electron-attachment-induced cleavage of vapor-phase GaCl$_2$(OCH$_2$CF$_3$) into neutral GaCl(OCH$_2$CF$_3$) and the atomic chlorine anion
functional: ωB97M-V//ωB97X-D3(BJ)
remark: not checked against measurements
0 K thermochemical threshold energy: 0.63 eV

complex of one oxygen vacancy and 2 fluorine atoms near the a-Al$_2$O$_3$/a-InGaZn$_4$O$_7$ interface, 6.4 angstroms inside the InGaZn$_4$O$_7$ (amorphous) from interface 1
functional: r²SCAN
remark: one site in one model; a lower structure may be missing; not checked against measurements
binding energy (positive if bound) relative to 2 separate atoms of interstitial F 7.0 Å into the amorphous InGaZn$_4$O$_7$, Fermi level at the VBM of amorphous InGaZn$_4$O$_7$: 1.36 eV
binding energy of 2 F atoms relative to separate interstitials 7.0 Å into amorphous InGaZn$_4$O$_7$ (positive if bound), Fermi level in the middle of the amorphous InGaZn$_4$O$_7$ band gap: 1.36 eV

a shorted capacitor of polar (Pca21) Hf0.5Zr0.5O2 (001) between Mo(110) electrodes, 8 cation planes thick, ordered alloy, bcc Mo strained to fit the film, abrupt single-domain model, polarization counted from cubic fluorite, with 1/2 O removed and 1/2 F added for each outermost cation at its top interface, polarized away from the top interface
functional: PBEsol on r2SCAN+rVV10 geometries
remark: not checked against measurements; includes any change in the interface's reconstruction
energy change from the stoichiometric interface (relative to O2 and F2 at 0 K, uncorrected): 0.52 eV per O replaced

silicon nitride wet-etch step in which water, aided by H$_3$PO$_4$, cleaves the Si-N bond of the model cluster SiF$_3$-NH$_2$ in aqueous solution, 3 extra explicit H2O, [etchant] = 1 M, associative pathway
functional: ωB97M-V/SMD//B3LYP-D4
remark: this method missed its lab check; no saddle was found, so a constrained structure stands in for it
G(TS1) − G(separated reactants) for Si–O formation at 25 °C: 35.4 kJ mol⁻¹

InGaZnO$_4$ in the amorphous phase, O atom (bonded to 1 In, 1 Ga and 1 Zn; 2.98 Å from the defect) at an O vacancy holding one H (charge -1; as H on metal; the missing O was bonded to 1 In, 2 Ga and 1 Zn; nearest metals Zn at 1.8 Å, Ga at 2.2 Å, Ga at 2.4 Å, In at 2.5 Å and Ga at 2.9 Å)
functional: r²SCAN
remark: not checked against measurements; a learned potential made the glass; it may ionize in a larger cell; metals trap two of the electrons, and in HSE06 such forms are almost never as stable as charge +1; includes a lasting rearrangement of the glass; without the cell's charged background, about 0.2 eV higher per unit of positive charge; with the core hole its sign may differ
O 1s binding energy shift without final-state effects, relative to the O average in the defect-free film: -0.05 eV
O 1s binding energy shift in the initial-state approximation, relative to the same atom without the defect: 0.11 eV

Si$_3$Ge:Bi (P-4m2, 12.5% of Ge sites, [Bi] = 1.5×10²¹ cm⁻³), atomically ordered alloy, neutral dopants on a regular lattice, r2SCAN cell of the dopant-free crystal, SOC off
functional: LAK on r2SCAN geometries
remark: the same calculation in HSE06 missed its lab check
free-carrier optical mass for light polarised along c (rigid-band host, equal electron concentration): 0.508 m_e
optical effective mass for E ⊥ c (pure host, rigid bands, equal electron count): 0.457 m_e

OSG (SiCOH) with one methyl group per Si atom (modeled as Si$_{22}$C$_{22}$O$_{33}$H$_{66}$), one CO molecule, most favorable site in one cell, center to nearest glass atom 2.7 Å before insertion, shortest contact after insertion 2.52 Å for O–H
functional: r2SCAN on r2SCAN+rVV10 geometries
remark: not checked against measurements; the glass is a bond-switching model
insertion energy (from the gas phase, negative when bound): -0.05 eV

hydrogen interstitial (H_i) in amorphous In-Zn oxide with In:Zn = 5:1, N = 174 atoms, sample 3
functional: DD-PBE0 + transition-state theory with r2SCAN prefactors
remark: a learned potential made the glass; the activation energy is too high, to judge by measurements; corrected for the glass's own relaxation
defect diffusivity at 100 °C in charge state +1, as log10(D in cm²/s): -15.7
defect diffusivity at 200 °C in charge state +1, as log10(D in cm²/s): -12.7
defect diffusivity at 300 °C in charge state +1, as log10(D in cm²/s): -10.7
defect diffusivity at 400 °C in charge state +1, as log10(D in cm²/s): -9.3